Computed values

When a Li interstitial (Li_i) in trigonal Ta2C in P-3m1 is calculated with PBEsol on r²SCAN geometries (remark: not checked against measurements), the solution energy of Li relative to bulk Li is 3.49 eV.

When AlCl3(ads) → AlCl2(ads) + Cl(ads) on Al/Cu-terminated θ-CuAl2(101) is calculated with rev-vdW-DF2 (remark: this method missed its lab check), the forward barrier Ea,fwd, referenced to the adsorbed reactant is 0.07 eV and the apparent activation energy relative to the gas-phase reactant is -1.49 eV.

When the second transition state in the aqueous oxidation of the Si-H bond of Si(OH)3-H by H2SO5 (3 further explicit waters, etchant at 1 mol/L, its parts already together, multistep oxidation; at this point: H-O forms, Si-H breaks, O-O breaks and 2 H transfers) is calculated with B3LYP-D4/C-PCM, the length of the Si–H bond to the leaving group is 1.566 angstrom and the absolute value of the imaginary frequency is 613 cm^-1.

We ran rev-vdW-DF2 on the reaction Ir(acac)(CO)2* → Ir(CH3C(O)CC(CH3)O)(CO)2* + H* on Ir(111) precovered with 5.6 NH per nm² (1.61 nm² cell, acac: acetylacetonate) (remark: this method missed its lab check on clean surfaces' barriers; the layer has a lower arrangement that the search missed; the barrier may be far too high, as the path may not begin at the reactant's lowest pose; the layer rearranges into a higher form than its reference, and a lower one may exist; the search may have missed a lower arrangement of the layer; it binds differently on the clean surface) and found that its difference in gas-referenced transition-state energy between the covered and clean surfaces (covered − clean) is 0.85 eV.

When a Ga atom (bonded to 5 O; 2.34 Å from the defect) at interstitial H (charge -1; as H on metal; nearest metals Ga at 1.5 Å, In at 2.3 Å, Ga at 2.3 Å, Ga at 3.5 Å and Ga at 3.5 Å) in amorphous oxide of In and Ga in the atomic ratio 1:5 is calculated with r²SCAN (remark: such values missed their lab check; a learned potential made the glass; usually not the lowest form at this charge; includes a lasting rearrangement of the glass), the ⁷¹Ga NMR quadrupolar coupling parameter C_Q is 14.6 MHz and the electric-field-gradient (EFG) asymmetry η is 0.80.

We ran HSE06 on a Sb interstitial (Sb_i) in InP (lowest-energy structure on the migration pathway) (remark: a rival form or path lies close; the same calculation in r2SCAN missed its lab check) and found that its relaxation volume for q = +3, EF at the VBM is 40.5 Å3 and its relaxation volume (charge state +3, electron reservoir at the CBM) is 83.1 Å3.

When an O atom (neighbours Zn at 2.03 Å (which has 3 O), In at 2.15 Å (6 O), In at 2.16 Å (6 O), In at 2.31 Å (6 O); 2.64 Å from the defect) at an O vacancy with one H 2.2 Å away (charge -1; as H on metal; the missing O was bonded to 2 Ga and 1 Zn; the metals nearest to the vacant site are Ga at 1.6 Å, Ga at 1.6 Å, Zn at 2.1 Å, Ga at 3.2 Å and Zn at 3.4 Å) in a-InGaZnO4 obtained at a quenching rate of 3 K ps⁻¹ is calculated with HSE06 on r²SCAN geometries (remark: such values missed their lab check; a learned potential made the glass; metals trap two of the electrons, and in HSE06 such forms are almost never as stable as charge +1; the sign means little, as η is near 1), the oxygen-17 quadrupolar coupling C_Q is 2.09 MHz and the electric-field-gradient (EFG) asymmetry η is 0.95.

We ran r²SCAN with HSE06 band edges on Ir on Be's site in wurtzite BeO in P63mc and found that its zero-phonon transition energy for electron capture by the q = +1 defect is 5.51 eV, its relaxation energy for electron capture in charge state +1 is 1.72 eV, its avg. phonon energy (e⁻ capture at q = +1) is 81 meV, its lower limit of the Huang-Rhys parameter for electron capture at q = +1 is 21.4, its classical electron capture barrier ΔEb (initial charge +1) is 2.09 eV and its spectral width of the emission at T = 300 K (e⁻ capture, initial q = +1) is 0.92 eV.

We ran r²SCAN+rVV10 on the band of the rock of CH3 bonded to Si (mixed with the rock of CH3 bonded to Mo and Si; the lower in wavenumber of 2 such; one mode per cell) at the reacting site after the step SiHMe3 → SiMe3* + H* on clean Mo(110) (cell area 1.1 nm²) (remark: not checked against measurements; the product may have lower forms) and found that its absolute IR intensity A per cell (E-field perpendicular to the surface) is 0.6 km/mol.

We ran r²SCAN+rVV10 on one CO molecule in amorphous-phase GeSe2 (at the TS, bottleneck of one cell, d(center–nearest atom) = 2.44 Å in the unperturbed host, guest–host d_min = 2.56 Å for C···Se) (remark: a learned potential made the glass; a lower path may be missing) and found that its q_Bader(molecule) is -0.15 e, its molecular bond length is 1.150 angstrom, its max. glass-atom displacement is 0.78 angstrom and its glass strain energy is 0.38 eV.

When F on O's site in amorphous In-Ga-Zn oxide (In:Ga:Zn = 1:1:4) (mean over sites) is calculated with HSE06 (relaxed in HSE06) (remark: a learned potential made the glass; not checked against measurements; a lower hop is often missed; one hop doesn't show how mobile it is), the minimum hopping barrier Eb of F in charge state +1 is 1.49 eV.

When the gas-phase dissociation MnCp(CO)(NCMe) → MnCp(CO) + MeCN (NCMe: acetonitrile) is calculated with ωB97M-V//ωB97X-D3(BJ) (remark: not checked against measurements; a ground state's spin is unsure), the bond dissociation energy at 0 K is 0.54 eV.